DFT results

At the ωB97M-V//ωB97X-D3(BJ) level, the gas-phase dissociation SiF3(iPr-amd)⁺ → SiF3⁺ + iPr-amd (iPr-amd: N,N'-diisopropylacetamidinato) (remark: not checked against measurements) shows a D(0 K) of 5.64 eV.
At the ωB97M-V//ωB97X-D3(BJ) level, the gas-phase dissociation Se(NH2)(OtBu)⁺ → Se(NH2) + OtBu⁺ (rearranged) (remark: not checked against measurements) shows a D(0 K) of 0.27 eV.
At the ωB97M-V//ωB97X-D3(BJ) level, the gas-phase dissociation GaCl2(iPr-amd)⁻ → GaCl(iPr-amd) + Cl⁻ (iPr-amd: N,N'-diisopropylacetamidinato) (remark: not checked against measurements) shows a D(0 K) of 1.28 eV.
At the ωB97M-V//ωB97X-D3(BJ) level, the gas-phase dissociation Y(OEt)3⁻ → Y(OEt)2 + OEt⁻ (remark: not checked against measurements) shows a D(0 K) of 3.54 eV.
According to ωB97M-V//ωB97X-D3(BJ), the gas-phase dissociation PtCl2(tmeda)⁺ → PtCl(tmeda)⁺ + Cl (tmeda: tetramethylethylenediamine) (remark: not checked against measurements) has a D(0 K) of 2.26 eV.
At the ωB97M-V//ωB97X-D3(BJ) level, the gas-phase dissociation CoCp(vtms)⁻ → Co(vtms)⁻ + Cp (vtms: vinyltrimethylsilane) (remark: not checked against measurements; a ground state's spin is unsure; spin-contaminated) shows a D(0 K) of 4.34 eV.
According to ωB97M-V//ωB97X-D3(BJ), the gas-phase dissociation CrO2Et2⁻ → CrO2Et⁻ (rearranged) + C2H5 (remark: not checked against measurements; unsure, as CCSD(T) disagrees; the double hybrid and the other functionals disagree) has a D(0 K) of 1.96 eV.
At the ωB97M-V//ωB97X-D3(BJ) level, the gas-phase dissociation MoO2Cl(NMe2)⁺ → MoO2Cl + NMe2⁺ (rearranged) (remark: not checked against measurements) shows a D(0 K) of 0.22 eV.
According to ωB97M-V//ωB97X-D3(BJ), the gas-phase dissociation Hf(NHMe)(NMe2)3⁺ → Hf(NMe2)3 + NHMe⁺ (rearranged) (remark: not checked against measurements) has a D(0 K) of 3.35 eV.
According to ωB97M-V//ωB97X-D3(BJ), the gas-phase dissociation LaH(OEt)2⁺ (rearranged) → LaH(OEt)⁺ + OEt (remark: not checked against measurements; a structure keeps a stray imaginary mode) has a D(0 K) of 2.97 eV.
According to ωB97M-V//ωB97X-D3(BJ), the gas-phase dissociation GaCl2(hfac)⁻ → GaCl2⁻ + hfac (hfac: hexafluoroacetylacetonato) (remark: not checked against measurements) has a D(0 K) of 4.00 eV.
At the ωB97M-V//ωB97X-D3(BJ) level, the gas-phase dissociation PhNMe2⁺ → Ph + NMe2⁺ (rearranged) (parent molecule: N,N-dimethylaniline) (remark: not checked against measurements) shows a D(0 K) of 2.64 eV.
At the ωB97M-V//ωB97X-D3(BJ) level, the gas-phase dissociation TiCl3(NMe2)⁺ → TiCl3 + NMe2⁺ (rearranged) (remark: not checked against measurements; unsure, as CCSD(T) disagrees; the ion is at best metastable) shows a D(0 K) of -0.09 eV.
According to ωB97M-V//ωB97X-D3(BJ), the gas-phase dissociation TaCl4(Me-amd)⁻ → TaCl4 + Me-amd⁻ (Me-amd: N,N'-dimethylacetamidinato) (remark: not checked against measurements) has a D(0 K) of 4.34 eV.
According to ωB97M-V//ωB97X-D3(BJ), the gas-phase dissociation SbMe2(NHtBu)⁺ → SbMe2 + NHtBu⁺ (rearranged) (remark: not checked against measurements) has a D(0 K) of 0.03 eV.
According to ωB97M-V//ωB97X-D3(BJ), the gas-phase dissociation SbH(iPr)2⁺ → SbH(iPr) + iPr⁺ (remark: not checked against measurements) has a D(0 K) of 1.64 eV.